Fe7Ni (Cmmm), +3.6% biaxial strain in the (001) plane by PET-OMat-S (machine-learned potential) → strain energy per atom 23.16 meV per atom, mean biaxial stress (tension positive) 8.550 GPa
La3Pt2CuIn3 (P-62m, #189), +1.5% shear deformation between [0001] and [1-100] by SevenNet-l3i5 (machine-learned potential) → strain energy per atom 0.380 meV per atom, shear stress 0.334 GPa
Ta2Co2Al (P4/mbm, #127), under biaxial strain of +1.5% in the (001) plane by PET-OMat-S (machine-learned potential) → strain energy per atom 5.304 meV per atom, mean biaxial stress (tension positive) 4.071 GPa
C8H10 (Pbca, #61), under biaxial strain of -1.5% in the (100) plane by rVV10 → strain energy per atom 0.156 meV per atom, mean biaxial stress (tension positive) -0.198 GPa
Co2NiCu2 (C2/m, #12), +1% uniaxial deformation along [010] by PET-OMat-S (machine-learned potential) → strain energy per atom 0.642 meV per atom, σ (uniaxial, tension positive) 1.801 GPa
ordered Zr0.75Ti0.25O2 (I-42m, #121), under biaxial strain of +0.8% in the (001) plane by PET-MAD-S 1.6 (machine-learned potential) → strain energy per atom 2.236 meV per atom, mean biaxial stress (tension positive) 3.975 GPa
HfZr4Zn5 (P4/mmm), -1.6% uniaxial strain along [100] by PET-OMat-S (machine-learned potential) → strain energy per atom 0.748 meV per atom, σ (uniaxial, tension positive) -0.823 GPa
Te3As4 (R-3m, #166), -3% uniaxial deformation along [0001] by rev-vdW-DF2 → strain energy per atom 3.105 meV per atom, σ (uniaxial, tension positive) -1.261 GPa
Sr2CuO3 (distrontium cuprate) (Immm, #71), under biaxial strain of +1.5% in the (100) plane by SevenNet-0 (machine-learned potential) → strain energy per atom 4.665 meV per atom, mean biaxial stress (tension positive) 3.259 GPa
ordered Sn0.1Ge0.1Si0.8 (Imm2, #44), -1% uniaxial deformation along [001] by DFT (PBEsol) → strain energy per atom 0.714 meV per atom, σ (uniaxial, tension positive) -1.032 GPa
ordered In0.6Ga0.4As0.6Sb0.4 (Imm2, #44), -1.5% uniaxial deformation along [010] by MACE-MPA-0 (machine-learned potential) → strain energy per atom 1.239 meV per atom, σ (uniaxial, tension positive) -0.888 GPa
La4ZnCdAs8 (I-42m), +1.5% uniaxial strain along [100], other dimensions held by PET-OMat-S (machine-learned potential) → strain energy per atom 2.192 meV per atom, σ (uniaxial, tension positive) 1.832 GPa
In2TaNbO8 (P2), +2.4% biaxial strain in the (010) plane, other dimensions held by PET-MAD-S 1.6 (machine-learned potential) → strain energy per atom 17.61 meV per atom, mean biaxial stress (tension positive) 9.308 GPa
Ti2NbVSi4 (Pmmm, #47), under biaxial strain of -1.5% in the (010) plane by PET-OMat-S (machine-learned potential) → strain energy per atom 6.319 meV per atom, mean biaxial stress (tension positive) -4.804 GPa
Hg4SrAs2 (R-3m, #166), -0.8% uniaxial deformation along [11-20] by DFT (r2SCAN) (remark: doubtful) → strain energy per atom 0.113 meV per atom
WZ indium phosphide, under biaxial strain of -2.4% in the (10-10) plane, other dimensions fixed by DFT (r2SCAN) → strain energy per atom 15.78 meV per atom, mean biaxial stress (tension positive) -4.286 GPa
TlSe-type In0.5Ga0.5Se, under biaxial strain of +2.4% in the (001) plane by HSEsol+SOC → strain energy per atom 5.350 meV per atom, mean biaxial stress (tension positive) 1.381 GPa
Ca2Ir3As4 (P4mm, #99), +0.75% uniaxial deformation along [001] by DFT (r2SCAN) → strain energy per atom 0.379 meV per atom, σ (uniaxial, tension positive) 0.800 GPa
Sc2Pd3Ag (P4mm, #99), under biaxial strain of +1% in the (001) plane by MACE-MPA-0 (machine-learned potential) → strain energy per atom 1.439 meV per atom, mean biaxial stress (tension positive) 1.291 GPa
Ag2Cu2Al (Imm2, #44), -1% uniaxial deformation along [100] by DFT (PBEsol) (remark: doubtful) → strain energy per atom 0.160 meV per atom
MnFeZrGe2 (I-4m2, #119), under biaxial strain of +3% in the (110) plane, other dimensions fixed by DFT (PBEsol) (remark: doubtful) → strain energy per atom 28.38 meV per atom
MnFe14Al (Cmmm, #65), +1% uniaxial deformation along [001] by MACE-MPA-0 (machine-learned potential) → strain energy per atom 0.838 meV per atom, σ (uniaxial, tension positive) 2.297 GPa
TiCoPtAl (Pmma, #51), ε = +1.5% along [010], all other strain components zero by SevenNet-0 (machine-learned potential) → strain energy per atom 2.155 meV per atom, σ (uniaxial, tension positive) 3.227 GPa
c-boron nitride, under biaxial strain of +2% in the (111) plane by GFN1-xTB (tight binding) → strain energy per atom 14.63 meV per atom, mean biaxial stress (tension positive) 19.11 GPa
Bi2O2Se (bismuth oxyselenide) (I4/mmm, #139), +0.75% shear deformation between [001] and [100] by DFT (PBEsol) → strain energy per atom 0.061 meV per atom, shear stress 0.146 GPa
Ti2Co3NiSiGe3 (P1, #1), -2% uniaxial deformation along [100] by MACE-MPA-0 (machine-learned potential) → strain energy per atom 4.550 meV per atom, σ (uniaxial, tension positive) -5.382 GPa
Ba3Ga4Ge2 (C2/m, #12), under biaxial strain of -0.75% in the (001) plane by MACE-MPA-0 (machine-learned potential) → strain energy per atom 0.833 meV per atom, mean biaxial stress (tension positive) -0.641 GPa
Cs2InBiBr6 (Fm-3m, #225), under biaxial strain of -1% in the (001) plane by DFT (PBEsol) → strain energy per atom 1.333 meV per atom, mean biaxial stress (tension positive) -0.513 GPa
La2AlLuO6 (Pm, #6), +2% uniaxial deformation along [001] by DFT (PBEsol) → strain energy per atom 0.056 meV per atom, σ (uniaxial, tension positive) 0.233 GPa
TiCo4Pt (F-43m, #216), under biaxial strain of -0.5% in the (111) plane by DFT (PBEsol) → strain energy per atom 0.738 meV per atom, mean biaxial stress (tension positive) -1.837 GPa
ordered In0.5Ga0.5P (P3m1, #156), under biaxial strain of -3% in the (0001) plane by DFT (PBEsol) → strain energy per atom 21.79 meV per atom, mean biaxial stress (tension positive) -5.268 GPa
Pt5Cu2Al7 (Cmmm, #65), under biaxial strain of -2.4% in the (001) plane, other dimensions fixed by DFT (PBEsol) (remark: doubtful) → strain energy per atom 21.28 meV per atom